{"formula": "Ba2Ca2Sb2F", "sg": "I4/mmm", "xc": "r2SCAN+rVV10", "maximum ρλ over the transport axes [×10⁻¹⁶ Ω m²]": 82.0, "charge-current spin polarization Pj [%]": 68}
{"formula": "Ca3Ni6Pd2Pt", "sg": "R-3m, #166", "xc": "DFT-r2SCAN", "maximum ρλ over the transport axes [×10⁻¹⁶ Ω m²]": 22.3, "charge-current spin polarization Pj [%]": 17}
{"formula": "Mg14ZrAl", "sg": "P-6m2", "xc": "DFT-r2SCAN", "maximum ρλ over the transport axes [×10⁻¹⁶ Ω m²]": 33.5, "charge-current spin polarization Pj [%]": 0.0}
{"formula": "Mn2Rh9Ir", "sg": "P4/mmm, #123", "xc": "DFT-r2SCAN", "maximum ρλ over the transport axes [×10⁻¹⁶ Ω m²]": 14.7}
{"formula": "BaSr2Mg2Ga2", "sg": "R-3m", "xc": "DFT-r2SCAN", "maximum ρλ over the transport axes [×10⁻¹⁶ Ω m²]": 59.8}
{"formula": "Y3RhSi2", "sg": "Pnma, #62", "xc": "DFT-r2SCAN", "maximum ρλ over the transport axes [×10⁻¹⁶ Ω m²]": 104, "charge-current spin polarization Pj [%]": 25}
{"formula": "Rh3Ir", "sg": "P4/mmm, #123", "xc": "DFT-r2SCAN", "maximum ρλ over the transport axes [×10⁻¹⁶ Ω m²]": 4.23}
{"formula": "Mo5CoRh6", "sg": "Immm", "xc": "DFT-r2SCAN", "maximum ρλ over the transport axes [×10⁻¹⁶ Ω m²]": 13.4, "charge-current spin polarization Pj [%]": -22}
{"formula": "La4Ir2Pt", "sg": "I-42d, #122", "xc": "DFT-r2SCAN", "maximum ρλ over the transport axes [×10⁻¹⁶ Ω m²]": 119}
{"formula": "Ba7Ga4Ge9", "sg": "Fmm2, #42", "xc": "DFT-r2SCAN", "maximum ρλ over the transport axes [×10⁻¹⁶ Ω m²]": 136}
{"formula": "MgCu5Al7", "sg": "Imm2, #44", "xc": "DFT-r2SCAN", "maximum ρλ over the transport axes [×10⁻¹⁶ Ω m²]": 16.2}
{"formula": "CaIrIn2Ga2", "sg": "Pmma, #51", "xc": "DFT-r2SCAN", "maximum ρλ over the transport axes [×10⁻¹⁶ Ω m²]": 43.8}
{"formula": "Y4Al", "sg": "I4/m, #87", "xc": "DFT-r2SCAN", "maximum ρλ over the transport axes [×10⁻¹⁶ Ω m²]": 45.9}
{"formula": "Sc2Rh2Au", "sg": "P4/mbm", "xc": "DFT-r2SCAN", "maximum ρλ over the transport axes [×10⁻¹⁶ Ω m²]": 28.9}
{"formula": "RbNaTl4", "sg": "P6/mmm", "xc": "DFT-r2SCAN", "maximum ρλ over the transport axes [×10⁻¹⁶ Ω m²]": 68.9}
{"formula": "Sr11Zn4In9", "sg": "Cmmm, #65", "xc": "DFT-r2SCAN", "maximum ρλ over the transport axes [×10⁻¹⁶ Ω m²]": 63.0}